Calculated properties

We ran the study of a defect in DD-RSH-CAM (with r2SCAN's lattice and size correction) on O vacancy in AcOF (space group R-3m) and found that its anion vacancy donor level below the conduction band minimum (DD-RSH-CAM) is 1.61 eV, its DD-RSH-CAM acceptor transition level of the defect relative to the valence band maximum is 6.31 eV and its DD-RSH-CAM energy separation between the deepest defect level and the nearer of the VBM and CBM is 2.71 eV.
When a S vacancy in AcSCl (space group F-43m, #216) is calculated with the study of a defect in DD-RSH-CAM (with r2SCAN+rVV10's lattice and size correction), the anion vacancy donor level below the conduction band minimum (DD-RSH-CAM) is 1.09 eV and the DD-RSH-CAM energy separation between the deepest defect level and the nearer of the VBM and CBM is 1.37 eV.
We ran the study of a defect in DD-RSH-CAM (with r2SCAN+rVV10's lattice and size correction) on a Cl vacancy in cubic perovskite MgRbCl3 and found that its anion vacancy donor level below the conduction band minimum (DD-RSH-CAM) is 1.83 eV, its DD-RSH-CAM acceptor transition level of the defect relative to the valence band maximum is 6.11 eV and its DD-RSH-CAM energy separation between the deepest defect level and the nearer of the VBM and CBM is 1.83 eV.
When an O vacancy in Ho2O3 (space group C2/m, #12) is calculated with the study of a defect in DD-RSH-CAM (on r2SCAN's structures) (remark: 4f levels left out), the anion vacancy donor level below the conduction band minimum (DD-RSH-CAM) is 1.80 eV, the DD-RSH-CAM acceptor transition level of the defect relative to the valence band maximum is 6.09 eV and the DD-RSH-CAM energy separation between the deepest defect level and the nearer of the VBM and CBM is 2.31 eV.